Computed values

[rev-vdW-DF2] GeBiSb₃Te₇ (space group P3m1), +3% biaxial strain in the (0001) plane, other dimensions held: strain energy per atom = 15.81 meV/atom, ⟨σ∥⟩ (tension positive) = 2.487 GPa